Computed values

formula & symmetry & theory & result \\
\hline
Ag$_{2}$CdSiS$_{4}$ & Pmn2$_{1}$, orthorhombic & r2SCAN+rVV10 & energy of formation -0.56 eV/atom \\
Ba2CaCu2HgO6 & P4/mmm & r²SCAN & net moment 0.00 μB/atom \\